First-principles data

At the DFT (PBE) level, α-TeVO4 (+1.5% uniaxial strain along [100]) (remark: doubtful) shows an average electron effective mass of 2.46 m₀.
According to revTPSS, SnSi2O6 [C2] (-2.4% biaxial strain in the (001) plane) has an average electron effective mass of 0.56 m₀.
At the DFT (PBE) level, ZrSe2 [#137] (remark: doubtful: the result may have an error that comes from the set-up or the analysis) shows an average electron effective mass of 0.20 m₀.
According to DFT (PBE), SrPbSn2O6 [#123] has an average electron effective mass of 0.22 m₀.
At the GFN1-xTB (tight binding) level, WMo3S3Se5 [P3m1] (+3% biaxial strain in the (0001) plane, other dimensions held) shows an average electron effective mass of 0.85 m₀.
According to DFT (PBE), ordered Mg0.8Cd0.2S [#160] (on the lattice of Mg4CdSe5) has an average electron effective mass of 0.23 m₀.
At the DFT (PBEsol) level, TaSbO5 [#107] (at 8 GPa) shows an average electron effective mass of 1.24 m₀.
According to DFT (r2SCAN), Ti2Si3C5 [R3m] (+1.2% biaxial strain in the (0001) plane) (remark: doubtful) has an average electron effective mass of 0.76 m₀.
At the DFT (PBE) level, Zr3HfO8 [P-4m2] shows an average electron effective mass of 0.84 m₀.
According to PBEsol+D3(BJ), CdZnAsI [#156] has an average electron effective mass of 0.09 m₀.
At the GFN1-xTB (tight binding) level, ordered Ge0.3Si0.7 [#8] (+1% biaxial strain in the (100) plane) (remark: doubtful) shows an average electron effective mass of 0.33 m₀.
According to LAK, La2BiAl3O9 [Cmmm] has an average electron effective mass of 0.72 m₀.
At the DFT-LDA level, ScSb3SeTe5 [Pm] shows an average electron effective mass of 0.23 m₀.
According to DFT (r2SCAN), NaH2N [#82] (at 2 GPa) has an average electron effective mass of 0.48 m₀.
At the BLYP level, WAlCrN3 [#155] (remark: doubtful: the gap is so narrow that the bands may be inverted) shows an average electron effective mass of 1.59 m₀.
According to DFT (r2SCAN), YScAl4N6 [Cm] has an average electron effective mass of 0.44 m₀.
According to rSCAN, ordered Sn0.25Ge0.5Si0.25O2 [#6] (-3% uniaxial strain along [010]) has an average electron effective mass of 0.30 m₀.
According to DFT-LDA, Pb7Bi4Se13 [#12] (+1% uniaxial strain along [100], other dimensions held) has an average electron effective mass of 0.13 m₀.
At the rev-vdW-DF2 level, CdGeO2 [P4/nmm] shows an average electron effective mass of 0.56 m₀.
At the PW91 level, PbCd3Se4 [#8] (-1.2% biaxial strain in the (100) plane) (remark: doubtful: the k-points may have missed a band edge, or a crossing of bands) shows an average electron effective mass of 0.31 m₀.
At the DFT-LDA level, ScAlO3 [#161] (remark: doubtful) shows an average electron effective mass of 2.73 m₀.
At the DFT (PBE) level, GeSi11 [#8] (+2.4% biaxial strain in the (001) plane) (remark: doubtful: the gap is so narrow that the bands may be inverted) shows an average electron effective mass of 0.28 m₀.
According to GFN1-xTB (tight binding), ordered Hf0.25Zr0.25Ti0.5S2 [#35] (+2% biaxial strain in the (001) plane) has an average electron effective mass of 2.86 m₀.
According to DFT (PBE), SrPbZr2O6 [#123] (remark: doubtful) has an average electron effective mass of 0.83 m₀.